formula; case; functional; remark; result
clean Ru(0001) surface; "surface Ru atom (bonded to 9 Ru, and to 2 C of the adsorbate; 0.1 Å above the adsorbate-free surface's top heavy atom; one of 2 alike) beside intact adsorbed HfCp2Me2, surface coverage 0.99 nm⁻²"; PBEsol ΔSCF on r²SCAN+rVV10 geometries; "its lab check passed, but had no case like this; at best metastable, as a reacted form is lower"; "binding energy of the Ru 3d5/2 photoemission line (zero at the Fermi level, calibrated using one measured line) 279.69 eV; Ru 3d5/2 BE shift from the substrate signal -0.31 eV"
CH₃OH(ads) → CH₃O(ads) + H(ads) on Al-terminated Al₃Ta(110); -; optB88-vdW//rev-vdW-DF2; not checked against measurements; reaction energy with each species adsorbed separately -0.91 eV